Crystal	Symmetry	System	Theory	Remark	Result
BaCu3InS4	#40	(100) facet, outermost layer half a layer of Ba, subsurface S	r2SCAN	-	tensile surface stress τ averaged over in-plane directions 0.6 N/m
Ca3Ge2P4	#14	(010) facet, outermost layer Ca2P, subsurface P, from the bulk band edges	HSE06	-	E_vac − E_CBM 3.27 eV
CaIr2P2	#154	(10-11) facet, outermost layer Ir, subsurface P, from the bulk band edges	r2SCAN	-	ionisation energy 4.60 eV
Ca3ZrSi2O9	#14	excess electron self-trapped as a small polaron	r2SCAN	-	E_ST 1.03 eV; level depth from the CBM (E_CBM − E) 2.24 eV; energy cost of the lattice distortion 1.21 eV
Pb9O4Br10	#85	(110) facet, outermost layer half a layer of Br, subsurface Br and Pb, from the bulk band edges	HSE06	-	E_vac − E_CBM 3.32 eV
Cs2MnSnTe4	Fddd	(010) surface, ending in 2 Te over Cs2MnSn, from the bulk band edges	HSE06	-	ionisation energy 5.43 eV
InAsSb (62.2% Sb)	#216	disordered solid solution	r2SCAN+rVV10	-	ΔH_f -0.25 eV atom⁻¹
Hf2Al4C5	#166	(10-11) facet, outermost layer half a layer of Hf, subsurface C and, on the other side, outermost layer half a layer of Hf, subsurface Hf	r2SCAN	-	surface energy averaged over both terminations 2.98 J/m^2; mean surface stress (f_xx + f_yy)/2 (tension positive) -0.8 N/m
Mg3WO6	#148	F at the O position, crystallographic site 18f, atomic coordinates (0.02, 0.2, 0.4)	r2SCAN with HSE06 band edges	further charges may be stable	number of unpaired electrons in the +1 charge state 0.00; number of unpaired electrons in the 0 charge state 1
YScO3	#73	Cl at the O position, crystallographic site 16f, atomic coordinates (0.12, 0.11, 0.16)	r2SCAN with HSE06 band edges	-	number of unpaired electrons in the +1 charge state 0.00; number of unpaired electrons in the 0 charge state 1; number of unpaired electrons in the -1 charge state 0.00
Zr4Al3C6	#194	(10-10) facet, outermost layer half a layer of Zr4C2, subsurface Zr2Al3C5	r2SCAN	-	surface relaxation Δz of the outer C atoms (relative to the slab center, outward positive) -0.32 Å
C2H5CdN3O5S	#2	(1-12) facet, outermost layer O, subsurface HO, from the bulk band edges	HSE06	-	ionisation energy 8.03 eV
Li(NH3)BH4	#62	H vacancy defect, Wyckoff position 4c at (0.26, 0.25, 0.95), chemical potentials set by the host's decomposition phases	r2SCAN+rVV10 with HSE06 band edges	-	defect formation energy with E_F halfway between the VBM and CBM 1.04 eV
Hg2ZnTe3	#9	F at the Te position, Wyck. 4a, frac. coords. 0.12 0.43 0.36, most defect-favoring growth limit	r2SCAN+rVV10 with HSE06 band edges	further charges may be stable	defect formation energy with E_F halfway between the VBM and CBM 1.34 eV
monoclinic HfO2	P21/c	Al on Hf's site next to Nb on Hf's site	r2SCAN	-	E(+/0) - E_VBM -0.01 eV; E(0/−) - E_VBM 3.48 eV; E(−/2−) - E_VBM 3.94 eV
Bi3O2S3	#139	S vacancy defect, Wyckoff site 4e at 0, 0, 0.48, growth conditions giving the lowest defect formation energy	r2SCAN+rVV10 with HSE06 band edges	-	defect formation energy of the +2 charge state for E_F at the valence band edge 0.59 eV; defect formation energy of the +1 charge state for E_F at the valence band edge 0.45 eV; defect formation energy of the 0 charge state for E_F at the valence band edge 0.30 eV
Zr(PO4)F	C2/c	interstitial F, in the growth that favours it most	r2SCAN with HSE06 band edges	-	defect formation energy with E_F halfway between the VBM and CBM 0.41 eV
AgCd2AlTe4	#121	Cr at the Al position	r2SCAN+rVV10 with HSE06 band edges	-	number of unpaired electrons in the +1 charge state 2; number of unpaired electrons in the 0 charge state 3; number of unpaired electrons in the -1 charge state 4
BaAl2O(BO3)2	#155	O self-interstitial	r2SCAN with HSE06 band edges	-	zero-phonon line for electron capture in charge state 0 3.32 eV; E_rel (e⁻ capture at q = 0) 3.57 eV
Sr2Ge3O8	#12	(31-1) facet, outermost layer O, subsurface O and Ge	r2SCAN	-	surface relaxation Δz of the outer O atoms (relative to the slab center, outward positive) -0.04 Å
TmRhSn	#189	(11-20) facet, outermost layer 2 Sn, subsurface 3 Rh and, on the other side, outermost layer Sn, subsurface 2 Tm	r2SCAN	-	surface energy averaged over both terminations 1.50 J/m^2; mean surface stress (f_xx + f_yy)/2 (tension positive) 1.6 N/m
K2MnV2O7	#113	(001) facet, outermost layer 2 K, subsurface 2 O	r2SCAN+U	-	m_loc of the uppermost Mn sites 4.00 μ_B
Tm(OH)2Cl	#11	(10-1) facet, outermost layer Cl (out of OCl), subsurface Tm, O (out of OCl) and H, from the bulk band edges	r2SCAN+rVV10	4f levels left out	ionisation energy 8.87 eV
diamond-cubic Ge	-	S–Si defect pair (S_Ge–Si_Ge)	HSE06	-	M_tot (q = +2) 0 μ_B; M_tot (q = +1) 1 μ_B; M_tot (q = 0) 0 μ_B